Computed values

Q: What does r²SCAN give for the Sc-Mg-Rh compound Sc<sub>3</sub>MgRh<sub>2</sub> (P4/mmm, tetragonal)?
A: The small-sphere absorption in water over the 400–700 nm range is 22 μm²/μm³ and the small-sphere absorption in water over the 700–1350 nm range is 7.4 μm²/μm³.

Q: What does r²SCAN give for the Mg-Al compound Mg<sub>2</sub>Al (C2/m, monoclinic)?
A: The small-sphere absorption in water over the 400–700 nm range is 4.2 μm²/μm³ and the small-sphere absorption in water over the 700–1350 nm range is 1.2 μm²/μm³.